Within the study of adsorption in HSE06+D4 (starting from r2SCAN's structures), a (0001)-oriented surface of ilmenite-type manganese metagermanate (R-3) is found to have a HSE06-D4 adsorption energy of OH of 0.57 eV. The (11-1) surface of La2O2(O2) (C2/m) was studied in the study of adsorption in HSE06+D4 (starting from r2SCAN's structures), where its HSE06-D4 adsorption energy of OH equals 1.30 eV. The (0001) surface of Pt3Se4 (R-3m) was studied in the study of adsorption in HSE06+D4 (starting from r2SCAN+rVV10's structures), where its HSE06-D4 adsorption energy of OH equals 1.01 eV, its ΔE_ads of O (HSE06-D4) equals 2.29 eV and its HSE06-D4 adsorption energy of O relative to that of OH equals 1.27 eV. A (110)-oriented surface of Ba₂Gd₂O₅ (P4mm) was studied in the study of adsorption in HSE06+D4 (starting from r2SCAN's structures), where its HSE06-D4 adsorption energy of OH equals 0.01 eV.